First-principles data

When ordered AlAs$_{0.5}$P$_{0.5}$ (space group P$\bar{4}$m2, #115) (uniaxially strained by +1.5% along [001]) is calculated with DFT (LDA), the mean atomic volume is 21.3 Å³/atom.